| formula | symmetry | system | functional | remark | only thermodynamically stable charge state [e] |
|---|---|---|---|---|---|
| 2H-moly disulfide | - | platinum interstitial defect (Pt_i) | HSE | a lower state may be missing; a further charge may be stable; this method missed its lab check | 0.00 |
| α-germanium(II) telluride | R3m, rhombohedral | germanium-site cadmium (Cd_Ge) | DD-RSH-CAM | this method missed its lab check | 0.00 |
| 4H-carborundum | - | potassium interstitial defect (K_i) | DD-RSH-CAM | the carriers may be the host's own; a lower state may be missing; a further charge may be stable; this method missed its lab check | 1 |
| alpha-tin(II) oxide | - | tin-site magnesium (Mg_Sn) | DD-RSH-CAM | this method missed its lab check | 0.00 |
| YAG (yttrium aluminium garnet) | - | aluminum-site gallium (Ga_Al), Wyckoff position 24d, coordinated by 4 O at an average distance of 1.77 Å | r²SCAN with HSE06 band edges | - | 0.00 |
| GaAs (gallium monoarsenide) | - | argon interstitial defect (Ar_i) | DD-RSH-CAM | a lower state may be missing; this method missed its lab check | 0.00 |
| zinc-blende InAs | F-43m | Ga on In's site | DD-RSH-CAM | this method missed its lab check | 0.00 |
| α-diantimony tritelluride | - | antimony-site aluminum (Al_Sb) | HSE | a further charge may be stable; this method missed its lab check | 0.00 |
| wurtzite CdSe | P63mc | O on Se's site | DD-RSH-CAM | - | 0.00 |
| CuAu-ordered GaAlAs2 | P-4m2 | interstitial Na, an ordered alloy | DD-RSH-CAM | a lower state may be missing; the carriers may be the host's own; a further charge may be stable; this method missed its lab check | 1 |
| alpha-diarsenic tritelluride | C2/m, monoclinic | arsenic-site aluminum (Al_As), 4i site, CN = 6 (Te), mean d = 2.88 Å | r²SCAN+rVV10 with HSE06 band edges | a further charge may be stable; this method missed its lab check | 0.00 |
| zinc-blende boron nitride | - | boron-site aluminum (Al_B) | HSE | - | 0.00 |
| Si (elemental silicon) | - | argon interstitial defect (Ar_i) | DD-RSH-CAM | a lower state may be missing; this method missed its lab check | 0.00 |
| zinc-blende Ge0.5Si0.5 | - | oxygen interstitial defect (O_i) | DD-RSH-CAM | a further charge may be stable; a lower state may be missing; this method missed its lab check | 0.00 |
| cubic SrTiO3 | Pm-3m | Zr on Ti's site | r²SCAN with HSE06 band edges | - | 0.00 |
| Aurivillius-phase strontium bismuth tantalum oxide | Cmc21, orthorhombic | strontium-site calcium (Ca_Sr) | r²SCAN with HSE06 band edges | a further charge may be stable | 0.00 |